Simulation summary

Q: What does r2SCAN give for Mg2ZrSnO6 in No. 146?
A: The heat of formation is -2.90 eV per atom.

Q: What does HSE06 give for Nb6NiBi2 in No. 189?
A: The mean atomic volume is 18.8 Å^3/atom.

Task: estimate the r2SCAN result for TaWFe2Co8 in No. 115 (remark: doubtful).
Answer: mean atomic volume 11.9 Å^3/atom

Task: estimate the BEEF-vdW result for VPt2SSe5 in P3m1 (remark: doubtful: it relaxed to a cell whose proportions differ from the given one's by over 8%).
Answer: net magnetization 0.13 μB/atom

Task: estimate the r2SCAN result for MnPd2Ga in No. 225.
Answer: bulk elastic modulus 154 GPa

Q: What does DD-r²SCANH give for LiLuS2 in No. 166 ((0001) in-plane biaxial strain of -1.5%)?
A: The computed energy band gap is 3.42 eV.

Q: What does r2SCAN give for Sr2CaBi2 in Cmc21 (+3% biaxial strain in the (001) plane, other dimensions held) (remark: doubtful: it relaxed to a cell whose proportions differ from the given one's by over 8%)?
A: The computed Eg^dir is 0.930 eV.

Q: What does r2SCAN give for Tl2AsBi in No. 122 ((110) in-plane biaxial strain of +2.4%)?
A: The ε⊥ (normal to the (110) plane) is -1.930 %.